Simulation summary

Task: estimate the GGA-PBEsol result for NdCo2As2 in I4/mmm.
Answer: V/N 15.9 A^3/atom

Q: What does PBEsol+DMFT give for the (11-20) surface of RbMgCrF6 in P312 (5.2 Å film)?
A: The largest screened d-shell local moment in the paramagnetic phase is 2.911 μ_B and the largest instantaneous d-shell magnetic moment is 2.993 μ_B.

Task: estimate the r²SCAN result for a neutral Te vacancy (site 1 of 2) in Zn4SSeTe2 in I-4 (32-atom cell, from the pure elements).
Answer: defect formation enthalpy ΔH_f 3.25 eV

Q: What does DFT-LDA give for the (100) surface of Tl2ZnSiTe4 in I-42m (4.2 Å film)?
A: The CBM depth below vacuum is 4.65 eV.